transition-state theory on ωB97M(2)//PBE0-D3(BJ) gives the gas-phase reaction ZnH(NiPr2) → ZnH2 + iPrN=CMe2 (remark: not checked against measurements) a log10 of the first-order rate coefficient at the high-pressure limit, in s⁻¹, at 200 °C of -5.1, a log10 of the first-order rate coefficient at the high-pressure limit, in s⁻¹, at 300 °C of -1.8 and a log10 of the first-order rate coefficient at the high-pressure limit, in s⁻¹, at 400 °C of 0.5.
rev-vdW-DF2 gives AlHI/RhAl(110) with mixed Al/Rh termination (remark: a bond is so stretched that an adsorbate may be little more than its pieces) a nearest-neighbour Al_ads–Rh_surf distance of 2.39 Å, a shortest Al(adsorbate)–Al(surface) bond length of 2.92 Å, a nearest-neighbour H_ads–Rh_surf distance of 1.65 Å and an Al–I bond distance in the adsorbate of 2.48 Å.
DD-RSH-CAM predicts that interstitial boron (B_i) in alpha-SnO (remark: a lower state may be missing; this method missed its lab check) has a q_max (stable charge states) of 1 e and a minimum stable charge q_min of 0.00 e.
scalar-relativistic MP2 predicts that a two-atom system of uncharged In and Cs in free space (lowest-energy state found, classical scattering from the repulsive branch, as a function of c.m. collision energy) (remark: not checked against measurements) has a diffusion cross-section Q⁽¹⁾ at E = 100 eV of 5.94 Å², a diffusion cross-section Q⁽¹⁾ at E = 300 eV of 3.74 Å², a diffusion cross-section Q⁽¹⁾ at E = 1000 eV of 2.12 Å² and a diffusion cross-section Q⁽¹⁾ at E = 3000 eV of 1.13 Å².
RPBE predicts that a single In adatom on Ru(0001), with a quarter layer of O in hcp hollows (2×2) (unreacted with the surface) (remark: the same calculation in r2SCAN+rVV10 missed its lab check) has an energy required to remove the adatom from the surface to vacuum as a free atom of 2.38 eV.
r²SCAN+rVV10 gives cluster of 6 Pt atoms on Ta(110) (most stable cluster geometry obtained, surface reaction not included) (remark: this method missed its lab check) an island binding energy per atom with respect to well-separated adatoms (> 0 if bound) of -0.01 eV, a ΔE for detaching one adatom to infinite separation on the surface of 0.03 eV, a ΔE per atom relative to bulk metal of -1.45 eV, an E_b/n relative to isolated gas-phase atoms (positive = bound) of 7.56 eV, an energy to split into supported clusters of 4 and 2 atoms of 0.18 eV and an energy to split into supported clusters of 3 and 3 atoms of 0.24 eV.
LDA on rescaled PBEsol geometries gives the (11 -1 1) facet of Cu (Fm-3m) (unreconstructed (100) vicinal) (remark: not checked against measurements) a γ_surf of 2.0 J/m².
transition-state theory on r²SCAN+rVV10 gives HfCl4 adsorbed on a full inhibitor layer of trimethoxy(propyl)silane (bound by Si(nPr)(OMe)3 + H* → SiC5H13O2* + CH4O; 2.8 per nm²), less one molecule per cell, on non-crystalline SiO2 with 4.1 surface OH groups per square nanometer (supercell area of 1.45 nm²) (remark: not checked against measurements; one patch of a glass that a learned potential made; the slab has a lower form; with estimated vibrations) an Arrhenius parameter E_a of molecular desorption at 250 °C of 1.28 eV, a log10 A (s⁻¹), molecular desorption, 250 °C of 17.6, a decadic logarithm of the molecular desorption rate constant in s⁻¹ at 150 °C of 2.3, a decadic logarithm of the molecular desorption rate constant in s⁻¹ at 250 °C of 5.3 and a decadic logarithm of the molecular desorption rate constant in s⁻¹ at 350 °C of 7.2.
PBEsol on HSE06 geometries predicts that silicon incorporated on the hafnium sublattice (SiHf) in ordered Hf0.5Zr0.5O2 (Pc) (polar orthorhombic phase, Hf and Zr in alternate (001) planes, charge -1, spin 1/2, about C1 symmetry, nucleus: Zr with 7 O at 2.09 to 2.29 Å, 3.34 Å from the atom with the most spin) has a ⁹¹Zr quadrupole coupling constant C_Q of 19.2 MHz and an atomic spin population (Voronoi partitioning) of 0.007 electrons.
B3LYP-D4/C-PCM predicts that the second intermediate in the aqueous cleavage of the Si-Ge bond of Si(GeH3)(OH)2-GeH3 (a cluster model of SiGe) by water (helped by NH3) (3 further explicit waters, etchant at 1 mol/L, associative path; at this point: with the bond broken and a new group on the center) has a d(Si–Ge) for the bond to the leaving group of 4.233 Å.
r²SCAN+rVV10 predicts that the removal of one surface atom as Ir(g) on initially bare Ir(111), after adsorbing 3.9 Br per nm² (0.76 nm² cell) (remark: not checked against measurements; an upper bound) has a ΔE_rem (minimum over sites found, any ligands supplied by the surface) of 8.48 eV.
ωB97M-V/SMD//B3LYP-D4 with no outer waters predicts that [Hf(C6H5O2)(OH)(H2O)5]²⁺ in aqueous solution (dodecahedral, singlet, ligand bound by 1 phenolic O and 1 phenolic OH, protonated at coordinated phenolic O; ligand, in any protonation state: catecholate) has a HOMO level of -8.353 eV, an E(LUMO) (may correspond to a diffuse state) of 0.391 eV, a continuum solvation energy of -923.0 kJ/mol and an electric dipole moment μ (centre-of-mass origin) of 16.61 D.
ωB97X-D3(BJ) predicts that gaseous TiCl4(OMe2)⁺ (doublet, cation of: tetrachloro(dimethyl ether)titanium) has a maximum Cl–Ti–O valence angle of 151 degrees.
rev-vdW-DF2//r²SCAN+rVV10 predicts that the reaction [C4H12NSi]* + Mo(MeCp)(CO)2(NO) → [C4H12NSi]Mo(MeCp)(CO)(NO)* + CO (Mo(MeCp)(CO)2(NO) = dicarbonyl(methylcyclopentadienyl)(nitrosyl)molybdenum) at a full inhibitor layer of bis(dimethylamino)dimethylsilane (bound by SiMe2(NMe2)2 + H* → SiC4H12N* + C2H7N; 1.8 per nm²), less one molecule per cell, on amorphous Al2O3 with 7.2 OH per nm² (1.11 nm² cell) (remark: not checked against measurements; one patch of a glass that a learned potential made; the slab has a lower form) has a reaction energy with the products still adsorbed, referenced to the separated reactants of 0.73 eV and a net reaction energy with reactants and products at infinite separation of 0.90 eV.
harmonic transition-state theory on rev-vdW-DF2 gives the reaction Mo((CH3)3CN)(N(CH3)2)* → Mo((CH3)3CN)* + N(CH3)2* on Mo(111) (remark: this method missed its lab check on barriers) a log10 of the forward rate constant in s⁻¹ at 200 °C of 5.0, a log10 of the forward rate constant in s⁻¹ at 300 °C of 6.4, a log10 of the forward rate constant in s⁻¹ at 400 °C of 7.4 and a log10 of the reverse rate constant in s⁻¹ at 300 °C, per site at unit coverages of 9.5.
CCSD(T)//ωB97X-D3(BJ) predicts that the vapor-phase ligand metathesis of SiHCl3 with TiCl4 giving SiCl4 and TiHCl3 (remark: not checked against measurements) has a molar reaction enthalpy Δ_rH at T = 298 K of 88.1 kJ/mol.